Formula; Case; Functional; Wiberg bond index of the Al–N bond to the leaving group; Charge of the central Al in Knizia's intrinsic atomic orbital scheme [e]; IAO partial charge of the leaving nitrogen atom [e]
intermediate species in Al–N bond rupture via H3PO4 attack on Al(NH2)2(NH3)-NHAl(NH2)2(NH3) (a molecular model of AlN) in aqueous medium; "3 further explicit waters, etchant at 1 mol/L, a path on which the metal first binds the new group; at this point: with the bond whole and a new group other than water on the metal"; ωB97M-V/SMD//B3LYP-D4; 0.44; 1.38; -0.99